formula & theory & remark & d_TS(N-H), breaking bond [Å] & abs(ν_imag) at the TS, rigid slab [cm^-1] & net Bader charge of the adsorbate at the transition state [e] & ZPE correction to the forward barrier [eV] \\
\hline
Hf(NH₂)Cl₂(a) → Hf(NH)Cl₂(a) + H(a) on HfN(100)-Hf/N & rev-vdW-DF2 & the barrier may be too low, as DFT didn't follow the whole path & 1.33 & 1289 & -0.80 & -0.17 \\